Calculated properties

DD-RSH-CAM predicts that hydrogen on the nitrogen site in ordered Ga0.125Al0.875N in Cm, No. 8 (ordered alloy, 4b site with 3 Al and 1 Ga nearest neighbors at an average distance of 1.90 Å) has a d_min(H–Ga), q = +2 of 2.05 Å, an off-center displacement of H (charge state +2) of 0.13 Å, a d_min(H–Al), q = 0 of 1.66 Å, an off-center displacement of H (charge state 0) of 1.12 Å, a d_min(H–Al), q = -1 of 1.71 Å and an off-center displacement of H (charge state -1) of 1.17 Å.